Calculated properties

Task: estimate the optB88-vdW//r²SCAN+rVV10 result for bis(tert-butylimido)bis(dimethylamido)molybdenum adsorbed on a full inhibitor layer of ethanol (bound by EtOH → C2H5O* + ½ H2; 5.9 per nm²) on clean Mo(110) surface (1.54 nm² cell) (remark: not checked against measurements).
Answer: adsorption energy of the intact molecule, negative when bound -0.99 eV

Task: estimate the optB88-vdW//rev-vdW-DF2 result for CHNH2/CoSi2(111) (Si-terminated) (remark: the same calculation in rev-vdW-DF2 missed its lab check).
Answer: formation energy E_f with respect to gaseous CH4, NH3 and H2 1.25 eV

Q: What does transition-state theory on optB88-vdW//r²SCAN+rVV10 give for SiH2I2 adsorbed on a full inhibitor layer of aniline (bound by aniline → C6H6N* + ½ H2; 4.5 per nm²), less one molecule per cell, on bare TiN(100) surface (1.78 nm² cell) (remark: not checked against measurements; with estimated vibrations)?
A: The Arrhenius Ea for molecular desorption at 400 °C is 0.79 eV, the log10 of the first-order rate constant for molecular desorption in s⁻¹ at 250 °C is 9.1, the log10 of the first-order rate constant for molecular desorption in s⁻¹ at 400 °C is 10.8 and the log10 of the first-order rate constant for molecular desorption in s⁻¹ at 550 °C is 11.9.

Q: What does r²SCAN + T-matrix and Boltzmann transport give for a C substitutional on As in ZB gallium(III) arsenide (charge -1, no free-carrier scattering, 1e20 defects/cm³) (remark: this method missed its lab check on dopants that give free carriers; the defect's scattering is probably a little low)?
A: The κL (300 K, defect IFC perturbation only) is 32.6 W/m-K.

Q: What does rev-vdW-DF2//r²SCAN+rVV10 give for the etch step *AlBr + *Br → AlBr2(g) (the Al is an adatom, and takes Br from the terrace) on NiAl(110) surface carrying 1.1 Br atoms per nm² on its terrace (0.92 nm² cell) (remark: not checked against measurements)?
A: The reaction energy to the adsorbed products, before desorption is -0.22 eV.

Task: estimate the ωB97M-V//ωB97X-D3(BJ) result for gaseous InH3(AsH3) (name: (arsine)trihydridoindium) (remark: not checked against measurements).
Answer: IE_v 9.90 eV, IE_ad (cation made up of loosely associated fragments) 7.48 eV, AEA 0.27 eV and vertical detachment energy (VDE) of the anion 1.24 eV

Q: What does PW6B95-D3(BJ)//ωB97X-D3(BJ) give for the gas-phase addition MoO2Cl2 + SiH2Cl2 → MoO(SiH2ClO)Cl3 (remark: not checked against measurements)?
A: The enthalpic barrier at 298 K from infinitely separated reactants along the singlet reaction path is 63.7 kJ/mol.

Task: estimate the rev-vdW-DF2//r²SCAN+rVV10 result for bis(ethylcyclopentadienyl)ruthenium adsorbed on a full inhibitor layer of 3-hexyne (bound by hexyne → C6H9* + ½ H2; 3.4 per nm²) on bare W(110) (1.48 nm² cell) (remark: not checked against measurements).
Answer: adsorption energy of the intact molecule, negative when bound -0.67 eV

Q: What does r²SCAN+rVV10 give for the polar Pca2₁ phase of ZrO2 with 6.25 cat.% Ce (clamped to the polar phase's (001) plane at -2% biaxial strain, in its own lowest orientation, one quasi-random Zr30Ce2O64 cell)?
A: The Q_Bader(Ce), mean is 2.41 e, the Q_Bader(Zr), mean is 2.69 e and the Q_Bader(O), mean is -1.34 e.

Q: What does r²SCAN ΔSCF on r²SCAN+rVV10 geometries give for an F atom (bonded to 2 Al of the surface) of reacted SF6 (split into F3S (on Ru), 2 × F (on Al and Ru) and F (on Al)) on bare RuAl(110) surface (coverage 1.00 per nm²) (remark: its lab check passed, but had no case like this; other products may be lower)?
A: The binding energy Eb of the fluorine 1s level with respect to the Fermi energy after calibration to one experimental line is 684.78 eV.

Q: What does HSE06 on r²SCAN geometries give for an O atom (bonded to 4 In; 2.69 Å from the defect) at an O vacancy holding two H (charge 0; as two H on metals; the missing O was bonded to 4 In; nearest metals In at 1.8 Å, In at 2.4 Å, In at 2.5 Å, In at 3.1 Å and In at 3.7 Å) in amorphous form of In2O3 (remark: such values missed their lab check; a learned potential made the glass)?
A: The nuclear quadrupole coupling constant C_Q of ¹⁷O is -1.63 MHz.

Task: estimate the rev-vdW-DF2 with HSE06 band edges result for a W interstitial in Al7N8Sc [No. 8] (an ordered alloy, with the pure elements as reservoirs) (remark: a lower state may be missing; not checked against measurements).
Answer: defect formation energy at mid-gap 8.62 eV and defect charge state q (EF at midgap) 2 e

Task: estimate the TASK on r²SCAN+rVV10 geometries result for 2H-WS2 (P63/mmc) with P on 2.08% of the S sites (7.7×10²⁰ cm⁻³) (bulk layered crystal, periodic array of neutral dopants, at the undoped r2SCAN+rVV10 lattice, no spin-orbit coupling) (remark: not checked against measurements).
Answer: shift of the valence band maximum on doping, referenced to the host atomic cores 0.112 eV, fraction of spectral weight preserved at the valence band edge 94 %, P contribution to the valence band maximum 3.6 %, shift of the conduction band minimum on doping, referenced to the host atomic cores 0.023 eV, spectral weight retained by the conduction band edge 97 % and P-projected weight of the conduction-band edge 0.2 %

Q: What does LAK on r²SCAN geometries give for a Zn atom (bonded to 4 O at 1.91 to 2.07 Å) in In-Ga-Zn oxide (amorphous, 1:1:4 metal atomic ratio) (defect-free, quenched sample 4) (remark: such values missed their lab check; a learned potential made the glass)?
A: The ⁶⁷Zn quadrupolar coupling constant C_Q is 24.3 MHz.

Q: What does r²SCAN+rVV10 give for a loss peak (mostly the symmetric C-H stretch of CH3 bonded to C) in the infrared difference spectrum (after less before, reacting groups only, field normal to the surface, 20 cm-1 line width) of the step Et* + H* → C2H6 (earlier: C2H6 dissociates at a bond to H) on clean Ru(0001) surface (1.0 nm² cell) (remark: not checked against measurements; the product may have lower forms)?
A: The IR intensity loss per cell (equivalent single line of the same peak height) is 5.3 km/mol.

Task: estimate the r²SCAN+rVV10 result for a free-standing (100) film of 6 cation layers cut from antipolar orthorhombic (Pbca) HfO2 (indexed on a 10.0 × 5.2 × 5.0 Å cell, with 2 NH3 taken up on each face per 26 Å² cell) (remark: not checked against measurements).
Answer: surface formation energy (mean of both faces, relative to the crystal and free NH3 at 0 K) 0.75 J m⁻², energy above the monoclinic bulk (space group P21/c), with NH3 referenced to the free molecule at 0 K 228.2 meV per cation, bulk energy of the parent phase with respect to monoclinic P21/c bulk 24.0 meV per cation and ΔE_ads per NH3 vs. the bare slab (exothermic if negative) -1.333 eV